aluminium orthophosphate (I-4, No. 82) by GGA-PBEsol → hole eff. mass (directional harmonic avg.) 3.760 m_e
Bi2Te2S (R-3m), sheet, 2 layers by PBE+D3(BJ) → hole eff. mass (directional harmonic avg.) 0.315 m_e
beta-indium(II) selenide (P6<sub>3</sub>/mmc, No. 194), 2D form, 2 ML by PBEsol+D3 (remark: doubtful) → hole eff. mass (directional harmonic avg.) 1.632 m_e
ordered BaI<sub>0.25</sub>Cl<sub>1.75</sub> (Pm, No. 6) by GGA-PBEsol (remark: doubtful) → hole eff. mass (directional harmonic avg.) 1.517 m_e